Calculations on michenerite (PdBiTe) (r2SCAN lattice parameters and atomic positions) with PBEsol + Boltzmann transport with a constant relaxation time (remark: the same calculation in r2SCAN missed its lab check on Hall coefficients for a constant mean free path; without dispersion, so weakly bound layers or chains may lie too far apart; the mean Hall coefficient's sign depends on the scattering that is assumed) yield an ordinary RH (295 K, B → 0) of -1.41 ×10⁻¹⁰ m³/C.
Calculations on the first transition state in the aqueous cleavage of the Ge-O bond of Ge(OH)3-OSiH3 (a cluster model of SiGe's oxide) by HO2⁻ (keeping its O-O bond) (3 further explicit waters, etchant at 1 mol/L, associative path; at this point: Ge-O forms) with B3LYP-D4/C-PCM yield a length of the Ge–O bond to the leaving group of 1.790 Å, an imaginary frequency (absolute value) of 80 cm-1, a Ge···O distance for the bond being formed of 2.907 Å and a forming bond–leaving group bond angle of 175 deg.
Calculations on an O atom (neighbours Ga at 1.91 Å (which has 4 O), In at 2.05 Å (4 O), In at 2.19 Å (5 O); 3.4 Å from the defect) at an O vacancy holding one H (charge 0; as H on metal; the missing O was bonded to 3 In and 1 Ga; nearest metals In at 1.6 Å, Ga at 2.2 Å, In at 2.3 Å, In at 3.3 Å and Ga at 3.6 Å) in amorphous ternary oxide containing indium and gallium in a mole ratio of 1 to 1 with DFT-r2SCAN (remark: a learned potential made the glass; this form is never the stable one in HSE06) yield an atomic s spin population ρs in the PAW sphere of 0.004 electrons and a l = 1 projected spin population in the atom's PAW augmentation sphere of 0.060 electrons.
Calculations on the gas-phase dissociation HfCl3(Me-amd) → HfCl2(Me-amd) + Cl (Me-amd: N,N'-dimethylacetamidinato) with ωB97M-V//ωB97X-D3(BJ) (remark: not checked against measurements) yield a dissociation energy at 0 K of 5.24 eV.
Calculations on RuAl (ruthenium aluminide) in Pm-3m, No. 221 ([111] tensile test at a constant confining pressure of 4 GPa, other stresses relaxed, stress and strain measured from the hydrostatically compressed state) with DFT-r2SCAN (remark: not checked against measurements; run without spin, though a magnetic state lies lower at the highest stress; approximate; only a few wavevectors were tested) yield an ideal strength (true stress, limited by phonon instability) of 25.4 GPa and a nominal tensile strain at the onset of instability of 13.7 %.
Calculations on Co impurity in Ta2C (tantalum hemicarbide) in P-3m1, No. 164 (element-rich limits at μi = μi(pure element) or where a vacancy formation energy reaches zero, other compounds neglected) with DFT-r2SCAN (remark: not checked against measurements) yield a Q_int (equilibrium, Ta-rich, from the most stable site) of 3.74 eV and a Q_int (equilibrium, C-rich, from the most stable site) of 4.84 eV.
With DFT-PBEsol, we obtain for the band of the skeletal bend at CH bonded to two C and Hf (the lower in wavenumber of 2 such; 2 modes per cell) at the reacting site after the step O-H* + HfCp(NMe2)3 → O-Hf(C5H5)(NMe2)2* + HNMe2 on SiO2(101) (α-cristobalite, 4.9 single silanols/nm²) (supercell cross-section 1.6 nm²) (remark: not checked against measurements; the product may have lower forms) a per-cell infrared absorption intensity for light polarized normal to the surface of 0.3 km/mol.
With HSE06 on r2SCAN geometries, we obtain for an O atom (bonded to 1 In and 3 Zn at 1.90 to 2.18 Å) in amorphous InGaZnO4 (pristine structure from quench run 8) (remark: such values missed their lab check; a learned potential made the glass) a ¹⁷O quadrupolar coupling constant C_Q of 0.60 MHz.